Calculated properties

## Bi2ScS4Br in P21/m
r²SCAN+rVV10 results
B0: 26 GPa

## HgPdSr2 in Fm-3m, #225
r²SCAN+rVV10 results
B0: 42 GPa

## Mn8Rh in I4/mmm, #139
r2SCAN results
B0: 89 GPa

## Al2In4Sr3 in Cm, #8
r2SCAN results
B0: 42 GPa